Calculated properties

Q: What does G0W0@ωB97X-D3(BJ)//ωB97X-D3(BJ) give for gaseous BFBr2 (name: dibromofluoroborane) (remark: not checked against measurements)?
A: The vertical ionization energy from occupied level 10 (counted from the HOMO, degenerate levels as one) is 24.8 eV, the vertical ionization energy from occupied level 11 (counted from the HOMO, degenerate levels as one) is 25.5 eV and the vertical ionization energy from occupied level 12 (counted from the HOMO, degenerate levels as one) is 38.8 eV.